## Hf-Ni-Ru compound Hf2NiRu (P4/mmm, tetragonal)
r2SCAN meta-GGA results
λ_dip (reflectance): 420 nm
reflectivity at the dip wavelength: 41 %

## LaAlGe2 (lanthanum aluminum germanide) (Cmcm, orthorhombic)
r2SCAN meta-GGA results
average Bader charge of La: 1.52 e
average Bader charge of Al: 1.50 e
average Bader charge of Ge: -1.51 e

## Ba9Bi3N2 (barium bismuth nitride) (P-3m1, trigonal)
r2SCAN+rVV10 results
net spin moment: 0.1 Bohr magnetons per atom

## YMnFeP2 (yttrium manganese iron phosphide) (I-4m2, tetragonal)
r2SCAN meta-GGA results
ΔHf: -0.9 eV atom⁻¹